First-principles data

Na2ZrS3 (sodium zirconium sulfide) (space group C2/m, monoclinic); r2SCAN+rVV10; net moment 0.00 μB/atom
Cs2SrPbF6 (cesium strontium lead fluoride) (space group Pc, monoclinic); r²SCAN; net moment 0.00 μB/atom
Rb2GeS2 (space group P21/m, monoclinic); r2SCAN+rVV10; net moment 0.00 μB/atom
Y2CF (space group P-3m1); r²SCAN; net moment 0.00 μB/atom